First-principles data

crystal, symmetry, functional, remark, result, lab value
Br7 F9 Pt4(100) surface, P1, "HSE06, as a correction to r2SCAN+rVV10", from the mean of two unlike faces, IP_HSE06 8.70 eV; electron affinity (EA) from the HSE06 hybrid functional 5.99 eV, -
K-Ba-Ag compound K2Ba3Ag18, R-3m, r2SCAN+rVV10, -, Wulff-shape surface energy Σγ_hkl A_hkl/ΣA_hkl 0.43 J/m2; area fraction of the dominant facet family in the Wulff shape 61 %; Wulff shape flatness 3.1; elongation ratio of the Wulff shape 1; sphericity of the equilibrium crystal shape 0.74; E_form (5 nm NP) 0.023 eV atom⁻¹, -
Al1 Be2 C1 N1, P6_3/mmc, r2SCAN meta-GGA, -, bulk modulus 208 GPa, -
Ge1 O2, I4/m, HSE06 hybrid DFT, -, computed min. direct gap 4.15 eV, "Ge1 O2 (rutile, P42/mnm): band gap = 4.6 eV"
Br3 Mg2 S2, P-1, r2SCAN meta-GGA, -, density ρ 2.87 g/cm3; formation energy ΔEcp relative to the most competing phases 70 meV/atom; cohesion energy 3.18 eV atom⁻¹, -
Ca3 Co8 Ge8 K1 Na1, I4mm, r2SCAN+rVV10, the magnetic order is undecided, maximum local moment m_max 0.54 μ_B; saturation magnetisation μ_0M_s 0.00 T; magnitude of the spin polarisation of the Fermi-level density of states 0.00 %; ferromagnetic stabilization energy relative to the lowest competing magnetic order -1 meV per magnetic atom, -
zinc ruthenium tungsten oxide (Zn3RuW4O16), P2/c, r2SCAN+U, -, density ρ 8.13 g/cm3; formation energy ΔEcp relative to the most competing phases 37 meV/atom, -
lithium nickel oxide (Li2Ni7O8), P-3m1, r2SCAN+U, the magnetic order is undecided, maximum local moment m_max 1.67 μ_B; saturation magnetisation μ_0M_s 0.15 T; ferromagnetic stabilization energy relative to the lowest competing magnetic order -91 meV per magnetic atom, -
Li2Mg3Ge2Se8, P21, r2SCAN meta-GGA, -, enthalpy of formation -1.0 eV atom⁻¹, -
Cs3W2N5, P-3m1, r2SCAN meta-GGA, -, net magnetization 0.0 μB per atom, -
C8 Ge1 Mg4 Ta6, P2/m, r2SCAN meta-GGA, -, enthalpy of formation -0.4 eV atom⁻¹, -
Se5 Si2 Tl2, Cmcm, r2SCAN meta-GGA, -, density ρ 5.13 g/cm3; formation energy ΔEcp relative to the most competing phases 13 meV/atom; cohesion energy 3.46 eV atom⁻¹, -
KBa2Pu2O6F, Cmc21, r2SCAN+rVV10, the magnetic order is undecided, maximum local moment m_max 3.52 μ_B; saturation magnetisation μ_0M_s 0.00 T; ferromagnetic stabilization energy relative to the lowest competing magnetic order -1 meV per magnetic atom, -
yttrium mercury indium sulfide (YHgInS4), Imma, r2SCAN meta-GGA, -, hydrogenic donor binding energy 4.39 meV; effective Bohr radius of a hydrogenic donor 78.5 angstrom; static dielectric constant for point-charge screening 20.9, -
full-Heusler Fe2TaAl, -, "derived from r2SCAN, and from the RPA on the lowest face (on RPBE's orbitals, with r2SCAN's relaxation)", -, RPA Griffith toughness 1.56 MPa √m, -
BaSrCuGaO3Se, P4/nmm, HSE06+D3, -, average volume per atom 15 Å³ per atom, -